Calculated properties

Compound  Symmetry  Functional  Result  observed
MgAuAs  Pnma  r2SCAN+rVV10  formation energy per atom -0.3 eV/atom  -
Bi$_{2}$GeSe$_{5}$  P2$_{1}$/c  r2SCAN+rVV10  formation energy per atom -0.4 eV/atom  -
AgBiO3  R-3  r2SCAN+rVV10  theoretical density 8.41 g/cc; energy relative to the most stable decomposition products 72 meV/atom; cohesive energy 3.56 eV/atom; density of states at the Fermi level 0.17 per eV per atom  density = 8.18 g/cm³ (ilmenite-type, 296 K, from unit cell, neutron powder diffraction)
Sm$_{2}$MoMn$_{3}$Si$_{4}$  P-4m2  r2SCAN  average volume per atom 18 Å³ per atom  -